1. amorphous Hf2Si2O5N2, one He atom, at one cell's bottleneck, in a ring of 3 Hf, 2 Si, 2 N and 3 O atoms, centred 1.93 Å from the nearest atom of the undisturbed glass, closest contact He to O 2.08 Å: rev-vdW-DF2 on r2SCAN+rVV10 geometries (remark: not checked against measurements; a learned potential made the glass) activation energy for permeation, from the gas phase to the top of the easiest path through the glass 0.92 eV, migration energy Em (deepest site to the peak of the lowest-barrier path across the glass) 0.92 eV
2. β-Si₃N₄(0001) surface with 6.0 NH₂ and 6.0 NH groups per nm², etch step (*N)2(*NH)SiF + HF(g) → (*N)(*NH)SiF2 + *NH (HF breaking the Si-N back bond (to *N)), periodic surface cell, 1.50 nm² in area: transition-state theory on RPBE//r2SCAN+rVV10 (remark: r2SCAN+rVV10 missed its lab check on barriers) log10 of the rate in s⁻¹ at which a free site reacts over the barrier with the gas at 1 Torr, 250 °C -8.9, log10 of the rate in s⁻¹ at which a free site reacts over the barrier with the gas at 1 Torr, 600 °C -4.6, log10 of the rate coefficient in s⁻¹ for crossing the activation barrier from the adsorbed state, 25 °C -13.3, log10 of the rate coefficient in s⁻¹ for crossing the activation barrier from the adsorbed state, 250 °C -2.4, log10 of the rate coefficient in s⁻¹ for crossing the activation barrier from the adsorbed state, 600 °C 3.4
3. polar orthorhombic (Pca21) HfO₂ with Y on 3.12% of the cation sites and V on 3.12% of the cation sites, 0 GPa, one Hf₃₀YVO₆₄ quasirandom supercell, spatially uniform +P to −P switching, cross-plane oxygen motion through Pbcm: r2SCAN+rVV10 (remark: this method missed its lab check; real films switch at far lower fields) intrinsic Ec from the steepest slope of the path (forward) 16.7 MV/cm, backward intrinsic coercive field (maximum-slope estimate from the switching path) 15.9 MV/cm
4. additional Br atom in a-TaN, in one cell, at the most stable site, with nearby atoms Ta 2.67, Ta 2.70, N 2.74, Ta 2.88, Ta 2.88, N 2.94, Ta 3.02 Å away: DFT (r2SCAN) (remark: a most stable site has a host atom moved to another place, and a lower one may have been missed; a learned potential made the glass) partial charge on bromine from Bader analysis -0.61 e, Br partial volume (approx.) 24.9 Å3, maximum atomic displacement in the host (occurring for N) 3.11 Å